DFT results

Calculations on rhombohedral AgC2NaO6 (R-3) with r2SCAN yield an electron density-of-states effective mass of 12 m0, a N_C (300 K) of 1e+21 cm⁻³, a separation between the lowest conduction band and the next one of the same spin of 0.00 eV, an energy separation to the opposite-spin conduction band minimum of 4.90 eV, a valence-band hole effective mass of 4.2 m0 and a density-of-states mass m_d* for holes of 9.6 m0.

Calculations on trigonal NaRhTe2 (P-3m1) with r2SCAN+rVV10 yield a ΔH_f of -0.69 eV per atom.

With HSE06, we obtain for C8H7CdFO6 (P-1) a theoretical E_gap of 4.63 eV.

Calculations on orthorhombic GeInLa (Cmcm) with r2SCAN yield an unscreened free-carrier plasma energy ħω_p of 2.84 eV, a lowest principal unscreened plasma frequency of 2.51 eV, a lowest-energy plasmon of 12.99 eV, a solar absorptance at zero transmittance of 49 %, a luminous transmittance of a 10 nm thick film of 22 % and a width of the energy range where the principal components of Re ε differ in sign of 0.00 eV.

Calculations on triclinic TlPO4·H2O (P-1) with r2SCAN shifted to the HSE06 gap yield a refractive index n for 589 nm light polarised nearly perpendicular to (010) of 1.80, a principal refractive index at 589 nm (13° from a) of 1.83 and a refractive index at 589 nm at 9° to the c axis of 1.84.

With r2SCAN, we obtain for hexagonal BrCo2Gd2 (P-6m2) a reflectivity at 450 nm of 45 %, a reflectivity at 550 nm of 43 %, a reflectivity at 633 nm of 42 % and a reflectivity at 650 nm of 41 %.

Calculations on tetragonal BiZr3 (P4/mmm) with r2SCAN yield a main component V_zz of the EFG tensor at Bi of -9.14 ×10²¹ V/m², a η of the EFG at Bi of 0.00, a magnitude of the Bi quadrupole coupling constant of 93.3 MHz and a highest pure quadrupole resonance frequency of bismuth of 15.6 MHz.

Calculations on tetragonal Au2Si2Sr (P4/nmm) with r2SCAN yield a DOS(E_F) of 0.37 per eV per atom.

With r2SCAN, we obtain for rhombohedral AgPSi (R3m) a ⟨V_Bader⟩(Ag) of 25.2 Å^3, a ⟨V_Bader⟩(Si) of 12.2 Å^3 and a ⟨V_Bader⟩(P) of 24.6 Å^3.

With r2SCAN, we obtain for tetragonal AgGeLiS4Sr (I-4) an electron density-of-states effective mass of 0.48 m0, a N_C (300 K) of 8.4e+18 cm⁻³, an energy separation between the two lowest conduction bands of 2.00 eV, a valence-band hole effective mass of 0.80 m0, a density-of-states mass m_d* for holes of 0.80 m0 and a hole effective density of states (Nv) at 300 K of 1.8e+19 cm⁻³.

With HSE06, we obtain for BaSrMg2Sn2 (P-3m1) a theoretical E_gap of 0.00 eV.

Calculations on tetragonal CoMn4Ta5 (P4/mmm) with r2SCAN yield a nearest-neighbour Ta–Mn distance of 2.63 Å and a nearest-neighbour Ta–Co distance of 2.66 Å.

Calculations on triclinic Cr3Mn3O16Te2 (P1) with r2SCAN+U shifted to the HSE06 gap yield a n(0) of 2.29, an electronic dielectric constant of 5.25, an optical constant n at 589 nm of 2.58, a long-wavelength Δn of 0.158, a birefringence at a wavelength of 589 nm of 0.316 and a lowest photon energy with direct absorption coefficient α_dir ≥ 1 μm⁻¹ of 1.68 eV.

With r2SCAN, we obtain for Sc2Pd5Al (Pbam) a free-carrier plasma frequency of 2.70 eV, a root-mean-square Fermi velocity of 2.54 ×10⁵ m/s, a ρλ of 18.7 ×10⁻¹⁶ Ω m², a min. plasma freq. of 2.53 eV, a largest intraband plasma frequency of 2.89 eV and an electrical resistivity times electron mean free path (ρ·λ) for transport along the best axis of 17.3 ×10⁻¹⁶ Ω m².

Calculations on Cu3TiTe2S2 (Cmm2) with r2SCAN yield a λ at the reflectance dip of 690 nm and a dip reflectivity R_dip of 19 %.

With r2SCAN, we obtain for CaSc3Ga4 (P4/mmm) a ⟨q_Bader⟩(Ca) of 1.24 e, a ⟨q_Bader⟩(Sc) of 1.39 e and a ⟨q_Bader⟩(Ga) of -1.36 e.

Calculations on hexagonal NNb (P-62m) with r2SCAN yield a Nb 4d projected DOS at the Fermi level (states/eV per Nb atom) of 0.19 and a N 2p projected DOS at the Fermi level (states/eV per N atom) of 0.027.

Calculations on rhombohedral In2Pd2Sc (R-3m) with r2SCAN yield a reflectivity at 450 nm of 43 %, a reflectivity at 550 nm of 53 %, a reflectivity at 633 nm of 56 % and a reflectivity at 650 nm of 57 %.

Calculations on orthorhombic Ca3MnN4 (Pmn2_1) with HSE06 yield a theoretical E_gap of 1.27 eV.

With r2SCAN, we obtain for Mg8IrBi2 (C2/m) a L* (CIELAB colour) of 80, a CIELAB a* (+ red, − green) of 2, a CIE 1976 b* coordinate of 0.00 and a C* value in CIELAB color space of 2.

With r2SCAN+U shifted to the HSE06 gap, we obtain for rhombohedral La2MnO12Ra2W2 (R-3m) a theoretical offset of the absorption onset above the band gap of 0.17 eV, a lowest photon energy with direct absorption coefficient α_dir ≥ 10 μm⁻¹ of 2.89 eV, an α at 589 nm (direct transitions only) of 0.00 per μm and an ideal solar cell efficiency for a 0.5 μm thick absorber with direct absorption only of 8.0 %.

With r2SCAN, we obtain for tetragonal Al7SiSr2 (P-4m2) an interband imaginary permittivity ε″ at 3 eV of 21 and an interband imaginary permittivity ε″ at 5 eV of 3.8.

With r2SCAN, we obtain for orthorhombic NbRhV2 (Ama2) an unscreened free-carrier plasma energy ħω_p of 3.62 eV, a lowest principal unscreened plasma frequency of 3.52 eV, a lowest-energy plasmon of 10.72 eV, a −ε_1/ε_2 at 633 nm of 0.26, a solar absorptance at zero transmittance of 32 % and a luminous transmittance of a 10 nm thick film of 12 %.

Calculations on Ba2FeIr3O12 (R-3m) with r2SCAN yield a free-carrier plasma frequency of 1.26 eV, a root-mean-square Fermi velocity of 1.88 ×10⁵ m/s, a ρλ of 62.9 ×10⁻¹⁶ Ω m², a min. plasma freq. of 1.17 eV, a largest intraband plasma frequency of 1.43 eV and an electrical resistivity times electron mean free path (ρ·λ) for transport along the best axis of 50.5 ×10⁻¹⁶ Ω m².